formula; symmetry; system; method; remark; result
atomic O adsorbed on chlorinated α-Al2O3(0001), with 5.1 terminal Cl and 5.1 bridging OH per nm²; -; at an adsorbate coverage of 0.73 per square nanometre; r²SCAN+rVV10; "at best metastable, as a reacted form is lower in r2SCAN+rVV10; a bond of the surface opens"; "shortest O-Al bond length between adsorbate and surface 1.87 angstrom; shortest bond from adsorbed O to substrate O 1.48 angstrom"
RuAl; Pm-3m, cubic; freestanding 1.81 nm thick membrane with (111) surface orientation, made, 21 atomic planes, both outermost planes Al, [10-1] transport at 300 K; RPBE on rescaled r²SCAN geometries; not checked against measurements; "Sharvin conductance per unit width with EF shifted by -0.2 eV 20.7 G₀/nm; Sharvin conductance per unit width with EF shifted by -0.1 eV 20.6 G₀/nm; Sharvin conductance per unit width with EF shifted by +0.1 eV 17.5 G₀/nm; Sharvin conductance per unit width with EF shifted by +0.2 eV 15.3 G₀/nm"
adsorbate-free Ru(0001); -; "surface Ru atom (bonded to 9 Ru, and to C of the adsorbate; level with the adsorbate-free surface's top heavy atom; one of 3 alike) beside reacted tricarbonyl(1,3-cyclohexadiene)ruthenium (split into C8H8O2Ru (on Ru) and CO (on Ru)), surface concentration Γ = 0.99 nm⁻²"; r²SCAN on r²SCAN+rVV10 geometries; other products may be lower; "ground-state partial charge on Ru from Bader analysis 0.08 e; Ru Bader charge (core-hole state, incl. hole charge) -0.22 e"
OsOCl4 → OsOCl3 + Cl (gas phase); -; -; r²SCAN-D4//ωB97X-D3(BJ); not checked against measurements; bond dissociation energy D_0 2.49 eV
Br2 adsorbed on the Si-terminated (112) surface of tetragonal MoSi2; -; -; detailed balance with unit sticking on RPBE//rev-vdW-DF2; the same calculation in rev-vdW-DF2 missed its lab check on binding energies; "base-10 logarithm of the desorption rate constant in s⁻¹ at 200 °C 5.0; base-10 logarithm of the desorption rate constant in s⁻¹ at 300 °C 6.7; base-10 logarithm of the desorption rate constant in s⁻¹ at 400 °C 7.9"
the gas-phase ion-pair formation e⁻ + Zr(vinyl)(OMe)3 → Zr(vinyl)(OMe)2⁺ + OCH3⁻ + e⁻; -; -; r²SCAN-D4//ωB97X-D3(BJ); not checked against measurements; thermochemical threshold Eth(0 K) 9.02 eV
amorphous SiO2 film surface with an areal OH density of 4.1/nm²; -; "reaction O-H* + Ru(EtCp)(NC4H4) → O-Ru(EtCp)* + pyrrole (Ru(EtCp)(NC4H4) = (ethylcyclopentadienyl)(pyrrolyl)ruthenium) at a full inhibitor layer of bis(dimethylamino)dimethylsilane (bound by SiMe2(NMe2)2 + H* → SiC4H12N* + C2H7N; 2.1 per nm²), 1.45 nm² slab cell, gas phase at 10 Pa"; transition-state theory on ωB97M-V//r²SCAN+rVV10; "not checked against measurements; no saddle was found; one patch of a glass that a learned potential made; the products lie above the transition state; the slab has a lower form; with estimated vibrations"; decadic logarithm of the reaction probability per incident molecule at 250 °C -12.8
amorphous InGaZnO4; -; O atom (bonded to 1 Ga and 3 Zn at 1.92 to 2.06 Å), defect-free, quenched sample 6; LAK on r²SCAN geometries; "such values missed their lab check; a learned potential made the glass"; ¹⁷O QCC (C_Q) -0.98 MHz
an O dangling bond (backed by two Al) near the interface of amorphous Al2O3 on monolayer MoS2; -; 1.7 Å into the amorphous Al2O3 from interface 1; HSE06+D3(BJ); "one site in one model; shallow levels aren't counted"; "equilibrium charge state at EF = E_VBM of monolayer MoS2 0.00 e; thermodynamically stable charge state q at EF = Ec of monolayer MoS2 -1 e"
[VCl2(OH)(H2O)3] species in an aqueous medium; -; oct., spin mult. 3; ωB97M-V/SMD//B3LYP-D4 with no outer waters; -; "energy of the highest occupied molecular orbital -9.249 eV; LUMO energy (may be a diffuse state) 0.059 eV; continuum solvation energy -135.7 kJ/mol; net dipole moment 8.50 D"
bare W(110); -; "reaction AlEt3 → C6H14Al* + H* (by C-H scission; AlEt3 = triethylaluminium) at a full inhibitor layer of (dimethylamino)trimethylsilane (bound by SiMe3(NMe2) → SiC5H14N* + ½ H2; 2.0 per nm²), 1.48 nm² cell"; r²SCAN+rVV10; not checked against measurements; ΔEr for forming the adsorbed products from the non-interacting reactants -1.12 eV
AbA BcB CaC AbA BcB CaC homostructure of 6 MoSe2 layers; -; registry given bottom first, anions in caps; r²SCAN+rVV10; not checked against measurements; "atom-averaged electrostatic potential of layer 5 minus that of layer 4 (counting from the bottom) -50.5 mV; interlayer charge transfer (electrons moving from layer 4 up to layer 5) 1.53 ×10¹² cm⁻²; atom-averaged electrostatic potential of layer 6 minus that of layer 5 (counting from the bottom) -56.0 mV; interlayer charge transfer (electrons moving from layer 5 up to layer 6) 1.57 ×10¹² cm⁻²"
Pt(111) whose terrace holds 3.7 Cl atoms per nm²; -; etch step *PtCl3 + *Cl → PtCl4(g) (the Pt is an adatom, and takes Cl from the terrace), simulation cell with a 1.07 nm² cross-section parallel to the surface; rev-vdW-DF2//r²SCAN+rVV10; "not checked against measurements; a higher saddle may lie on the way; its electronic state is in doubt"; "energy barrier 0.43 eV; Ea,rev (from the adsorbed products) 0.37 eV"
amorphous Si3N4 film surface with NH2 and NH site densities of 4.3 and 4.3 nm⁻², respectively; -; "reaction [C5H7O2]* + Hf(NO3)4 → NO3* + [C5H7O2]Hf(NO3)3 at a full inhibitor layer of acetylacetone (enol) (bound by Hacac + NH2* → C5H7O2* + NH3; 3.4 per nm²), less one molecule per cell,, cell footprint 1.16 nm²"; optB88-vdW//r²SCAN+rVV10; "not checked against measurements; its edge-sharing tetrahedra may be unusually reactive; one patch of a glass that a learned potential made; the slab has a lower form"; ΔEr for forming the adsorbed products from the non-interacting reactants -1.77 eV
second intermediate in the aqueous cleavage of the Si-O bond of SiF3-OSi(OH)3 (a cluster model of SiO2) by water (helped by ethylenediamine); -; "3 further explicit waters, etchant at 1 mol/L, associative path; at this point: adduct"; B3LYP-D4/C-PCM; -; Si(central)–O(leaving) bond length 1.638 angstrom
amorphous Ga-Zn oxide (Ga:Zn = 1:1); -; "O atom (bonded to 2 Ga and 1 Zn; 2.57 Å from the defect) at an O vacancy holding one H (charge -1; as H on metal; the missing O was bonded to 2 Ga and 2 Zn; nearest metals Ga at 1.3 Å, Zn at 1.8 Å, Zn at 2.1 Å, Zn at 3.2 Å and Zn at 3.4 Å)"; r²SCAN; "such values missed their lab check; a learned potential made the glass; metals trap two of the electrons, and in HSE06 such forms are almost never as stable as charge +1"; "¹⁷O QCC (C_Q) 4.35 MHz; asymmetry parameter of the nuclear quadrupole interaction 0.47"
TiO2 (anatase, 16 f.u.) with Al on 1 of the Ti sites and Cl on 1 of the O sites; -; most stable configuration found, fully relaxed cell, P1 symmetry; r²SCAN+rVV10; not checked against measurements; "fraction of O character at the top of the valence band 0.97; normalised weight w_Ti at the conduction band edge 0.97"
oxygen vacancy in amorphous In–Ga–O (In:Ga = 1:2); -; sample average; r²SCAN; "a learned potential made the glass; not checked against measurements"; long-range migration barrier from the lowest-energy site, charge state +2 1.40 eV
β-Ga2O3; C2/m; interstitial H next to interstitial H, charge 0; r²SCAN; -; "Bader atomic charge at a single Ga site (distance to defect centre: 2.9 Å) 1.91 e; Bader atomic charge at a single Ga site (distance to defect centre: 3.2 Å) 1.99 e; Bader atomic charge at a single O site (distance to defect centre: 3.2 Å) -1.31 e; Bader atomic charge at a single Ga site (distance to defect centre: 4.3 Å) 2.00 e; ⟨q_Bader⟩ over 2 O atoms at 4.4 Å from the defect centre -1.30 e"
Cl at the coincidence-site interface formed by joining Rh(111) to Ti(0001); -; one impurity atom per 1.00 nm², near-coincidence match of 16:13 surface cells, in-plane rotation 13.9°, misfit accommodated by straining the titanium 1.6% and 1.6%; RPBE; "not checked against measurements; an idealized interface, with no sites tried inside the Ti; a lower, rearranged form isn't counted"; energy change on moving the solute from a substitutional site in bulk Rh to the most stable segregation site -0.77 eV
bulk ZnO (P63mc) in which niobium occupies 2.78% of the zinc positions (impurity density 1.2×10²¹ cm⁻³); -; periodic array of neutral dopants, at the undoped r2SCAN lattice, site symmetry m, no spin-orbit coupling; LAK on r²SCAN geometries; "not checked against measurements; another form is close in energy, and other methods may prefer it"; "mean energy of the second-lowest majority-spin Nb d level in the conduction band (above the valence band edge) 4.77 eV; bottom of the second-lowest majority-spin Nb d level in the conduction band (above the valence band edge) 4.42 eV; top of the second-lowest majority-spin Nb d level in the conduction band (above the valence band edge) 5.12 eV; filling of the second-lowest majority-spin Nb d level in the conduction band 0.0 %; share on Nb of the second-lowest majority-spin Nb d level in the conduction band 50 %"
non-crystalline In–Ga–Zn oxide with [In]:[Ga]:[Zn] = 1:2:1; -; "Ga atom (neighbours O at 1.81, 1.84 and 1.85 Å; H at 1.74 Å; nearest metal In at 3.04 Å; 1.74 Å from the defect) at an O vacancy holding one H (charge +1; as H on metal; the missing O was bonded to 1 In and 2 Ga; nearest metals Ga at 1.9 Å, In at 2.0 Å, Ga at 2.9 Å, In at 3.1 Å and Zn at 3.3 Å)"; r²SCAN; "not checked against measurements; a learned potential made the glass; includes a lasting rearrangement of the glass; without the cell's charged background, about 0.2 eV higher per unit of positive charge; with the core hole its sign may differ"; "initial-state ΔBE(Ga 1s) vs. the Ga mean in the defect-free film 0.39 eV; initial-state contribution to the Ga 1s binding energy shift, referenced to the same atom with no defect present 0.39 eV"
rutile TiO2; -; (100) film clamped to the lattice of IrO2, space group Pnn2, the ideal rutile cell's axes; LDA; "not checked against measurements; undoped rutile TiO2 comes out much too soft"; "polar displacement parallel to a averaged over titanium sites 0.000 angstrom; mean polar off-centring of titanium along the b axis 0.000 angstrom; mean Ti polar displacement ⟨uc⟩ 0.210 angstrom"
In-Zn-O in the amorphous phase (In:Zn at. ratio 1:5); -; O atom (neighbours Zn at 1.92 Å (which has 5 O), Zn at 1.93 Å (4 O), Zn at 1.95 Å (4 O), Zn at 2.06 Å (5 O)), melt-quench model no. 1, without defects; r²SCAN ΔSCF; "not checked against measurements; a learned potential made the glass"; ΔBE(O 1s) relative to the O mean in the defect-free film -0.52 eV
gas-phase reaction MoCl(NMe2)4 → MoCl(NMe2)3 + NMe2; -; -; a collision-limit estimate on ωB97M-V//PBE0-D3(BJ); not checked against measurements; "upper limit of log10 k∞ (k∞ in s⁻¹) at 200 °C 1.0; upper limit of log10 k∞ (k∞ in s⁻¹) at 300 °C 4.1; upper limit of log10 k∞ (k∞ in s⁻¹) at 400 °C 6.3"
4H-SiC; -; native Si interstitial, 4H polytype, charge 0, Cs symmetry, local vibrational mode: the 2nd highest of 4 found about its light atoms, mainly a stretch of Si-Si, in a phonon gap; PBEsol at r²SCAN's lattice; "its lab check passed, but had no case like this; further local modes may be missing"; harmonic frequency 698 cm⁻¹
amorphous In-Ga oxide (In:Ga = 1:1); -; "H atom (neighbours Ga at 1.69 Å (which has 4 O), In at 2.05 Å (5 O); nearest O at 2.56 and 2.75 Å) at an O vacancy holding one H (charge +1; as H on metal; the missing O was bonded to 3 In and 1 Ga; nearest metals Ga at 1.8 Å, In at 2.3 Å, In at 2.4 Å, Ga at 3.2 Å and In at 3.3 Å)"; r²SCAN; "such values missed their lab check, which had only other elements; a learned potential made the glass"; "²H C_Q 0.057 MHz; asymmetry parameter of the nuclear quadrupole interaction 0.23"
Cl replacing C in the Ti3AlC(001)/m-HfO2(001)/Ti3AlC(001) MIM stack; -; electrode site coordinated to 6 Ti, 0.8 Å in from interface 1, density per area 7.5×10¹³ cm⁻²; GGA-PBEsol; "one site in one model; the defect moves or rebonds away from this site; includes a wider rearrangement of the stack; the oxide holds a little charge at the Fermi level; only its sign was checked against measurements"; change in the barrier to electrons at the gate electrode (positive when the effective work function goes up) 0.01 eV
C; Fd-3m; interstitial N, charge 0, spin 1/2, about C2v symmetry, nucleus: C with 4 C at 1.50 to 1.55 Å, 3.54 Å from the atom with the most spin, mean of 4 alike; PBEsol on HSE06 geometries; -; "A_iso(¹³C) 10.4 MHz; ¹³C anisotropic hyperfine parameter b (A∥ = a + 2b) 1.21 MHz; integrated spin magnetization in the atom's Voronoi volume 0.009 electrons"
Sc + Xe system (two neutral atoms in free space); -; lowest electronic state found, positive when Xe carries the partial positive charge; scalar-relativistic r²SCAN; -; "μ(R = 0.6 Å) -1.51 D; μ(R = 0.7 Å) -3.00 D; μ(R = 0.8 Å) -1.92 D; μ(R = 0.9 Å) -1.15 D; μ(R = 1 Å) 0.47 D; μ(R = 1.1 Å) 1.37 D"
gas-phase dissociation AlH(NEt2)⁺ → Al(NEt2) + H⁺; -; -; ωB97M-V//ωB97X-D3(BJ); not checked against measurements; 0 K dissociation energy 9.16 eV
non-crystalline In–Ga–Zn oxide with [In]:[Ga]:[Zn] = 1:1:2; -; O atom (of those within 4 Å) whose 1s level changes most at an O vacancy holding two H (charge 0); HSE06 ΔSCF on r²SCAN geometries; "not checked against measurements; a learned potential made the glass; some sites include a lasting rearrangement of the glass"; "O 1s ⟨ΔEb⟩ over 5 sites (zero at the mean O binding energy of the film without defects) -0.11 eV; O 1s binding energy minus its mean over O atoms in the defect-free film, lowest of 5 sites -0.85 eV; O 1s BE shift vs. the defect-free film's O mean (highest of 5 sites) 0.35 eV; O 1s ΔBE spread (1σ over 5 sites) 0.51 eV"